Computed values

## TiB2 (titanium boride) (space group P6/mmm, #191), Mg dissolved, chemical potentials bounded by the elemental phases or spontaneous vacancy formation, competing compounds not considered
optB86b-vdW on r2SCAN geometries results
remark: not checked against measurements; may not be converged with the cell's size; this route is in doubt
equilibrium activation energy of diffusion as an interstitial, from its most stable site (Ti-rich): 8.98 eV
equilibrium activation energy of diffusion as an interstitial, from its most stable site (B-rich): 12.27 eV

## diffusion of tantalum in bulk rhodium
r2SCAN results
remark: this method missed its lab check
activation energy including any defect formation: 3.71 eV

## Ru solute occupying a host-atom site in the Σ5 (210)/[001] symmetric tilt GB of fcc Cu, ruthenium at an areal density of one atom per 0.14 nm² of interface, tensile loading normal to the interface at 0 K, no transverse strain allowed, 30-site bicrystal with a minimum width of 3.6 Å and interfaces 12 Å apart
r2SCAN results
mean lateral stress (at the highest normal stress, tension positive): 17.1 GPa
shear stress on the boundary plane (at the highest normal stress): 0.0 GPa

## zircon (ZrSiO4), vacancy on the oxygen sublattice adjacent to yttrium replacing zirconium, charge +1, atom: Y with 7 O at 2.15 to 2.38 Å, part of the defect
r2SCAN results
Bader charge of Y (ground state): 2.28 e

## anatase TiO2(001) surface carrying 4.7 terminal OH groups per nm², band of the bend of OH bonded to Ti (mixed with the Ti-O stretch of OH bonded to Ti; the 2nd highest in wavenumber of 4 such; 2 modes per cell), A_cell = 1.3 nm²
r2SCAN+rVV10 results
remark: not checked against measurements; the real surface's full reconstruction is left out
infrared intensity (per cell, field normal to the surface): 21 km/mol

## nitrided SiO2 on Si(001), Si atom (bonded to 2 O at 1.62 to 1.66 Å and 2 Si at 2.34 Å; bonded to the added O; 1.3 Å into the Si from the interface) at a regular Si-Si bond with added O (charge 0; 1.1 Å into the Si from the interface) in a stack
r2SCAN ΔSCF on HSE06 geometries results
remark: atoms' shifts narrowly missed their lab check; one small model of the interface; the frozen core made Si's shifts 12% too large in test molecules
core-level Si 2p binding-energy shift (relative to the same atom without the defect): 0.69 eV

## WC (tungsten carbide) (space group P-6m2, #187), boron at an interstitial site, preferred site, B with 3 C nearest neighbors, B2H6 as B source and H2 as by-product
RPBE on rescaled r2SCAN geometries results
remark: not checked against measurements
solution energy (without zero-point energy): 1.00 eV
solution energy (with zero-point energy from r2SCAN): 0.70 eV

## inward-diffusion transition state of O at the Si-terminated tetragonal MoSi2(112) surface, O adlayer at 9.7 atoms nm⁻², 8 per cell, its weakest-bound atom between the most stable site no deeper than 2.15 Å and the most stable site 2.15–4.3 Å deep, other adatoms left on the surface
rev-vdW-DF2 results
remark: the layer reconstructs the surface, and other reconstructions may be lower
largest displacement of a host atom (in the cell, from all its O atoms together): 1.37 Å
strain energy of the host lattice (in the cell, from all its O atoms together): 6.31 eV